First-principles data

| Compound | Case | Functional | Remark | Formation energy, charge state -1 [eV] |
|---|---|---|---|---|
| C interstitial near the interface of SiO₂ on the (0001) and (000-1) faces of 4H-SiC, model 3 | 3.6 Å into the 4H-SiC from interface 2, the C face, (000-1), of 4H-SiC against SiO2, bonded to 1 C + 3 Si at charge +2, bonded to 1 C + 3 Si at charge -2, Fermi level at the VBM of 4H-SiC, against graphite | HISS | one site in one model; includes a wider rearrangement of the stack; its depth differs with its charge; not checked against measurements | 8.07 |